Simulation summary

BaSe3 [P-421m] by r2SCAN+rVV10 → hole mass (in the ab plane) 1.9 m_e, hole mass (along c) 2.4 m_e
Cu2SiO3 [Cmc21] by r2SCAN meta-GGA → hole mass (along c) 1.0 m_e, hole mass (along b) 4.1 m_e, hole mass (along a) 4.1 m_e
orthorhombic VBeCsSe3 [Cmcm, #63] by r2SCAN+rVV10 → hole mass (along a) 0.41 m_e, hole mass (along c) 2.0 m_e, hole mass (along b) 16 m_e
NaLiZn3O4 [Cm] by r2SCAN meta-GGA → hole mass (along b) 2.1 m_e, hole mass (at 3° from c) 2.6 m_e, hole mass (at 3° from the normal to the bc plane) 3.9 m_e
triclinic NbLiCs2S4 [P-1, #2] by r2SCAN+rVV10 → hole mass (at 8° from b) 1.1 m_e, hole mass (at 8° from the normal to the bc plane) 1.4 m_e, hole mass (at 2° from the normal to the ab plane) 18 m_e
rhombohedral ordered Hg0.5Cd0.5F3 [R-3, #148] by r2SCAN meta-GGA → hole mass (in the ab plane) 6.8 m_e, hole mass (along c) 4.7 m_e
monoclinic RuKRbBr6 [C2, #5] by r2SCAN+rVV10 → hole mass (along a) 22 m_e
monoclinic PuBa2PoO6 [C2/m, #12] by r2SCAN meta-GGA → hole mass (at 10° from the normal to the bc plane) 1.2 m_e, hole mass (at 10° from c) 3.7 m_e, hole mass (along b) 3.7 m_e
Tl2HgBr8 [C2/m] by r2SCAN+rVV10 → hole mass (along b) 0.75 m_e, hole mass (at 24° from [10−1]) 4.2 m_e, hole mass (at 16° from [101]) 21 m_e
triclinic FeLi4SbTe2O12 [P1, #1] by r2SCAN+U → hole mass (at 7° from [110]) 2.6 m_e, hole mass (at 10° from [1−10]) 16 m_e
tetragonal HfFr4S4 [I-42m, #121] by r2SCAN+rVV10 → hole mass (in the ab plane) 3.1 m_e, hole mass (along c) 1.8 m_e
hexagonal H5O7InP2 [P63mc, #186] by r2SCAN+rVV10 → hole mass (in the ab plane) 1.9 m_e
triclinic TaTeO5 [P1, #1] by r2SCAN meta-GGA → hole mass (at 24° from [1−1−1]) 1.1 m_e, hole mass (at 8° from [11−1]) 4.1 m_e, hole mass (at 23° from a) 9.4 m_e
orthorhombic RbF3 [P212121, #19] by r2SCAN meta-GGA → hole mass (along b) 11 m_e
tetragonal PdAgNaCl6 [P42nm, #102] by r2SCAN meta-GGA → hole mass (in the ab plane) 3.9 m_e, hole mass (along c) 5.9 m_e
monoclinic VThO4F [C2/m, #12] by r2SCAN meta-GGA → hole mass (at 7° from the normal to the ab plane) 2.3 m_e, hole mass (at 7° from a) 4.2 m_e, hole mass (along b) 17 m_e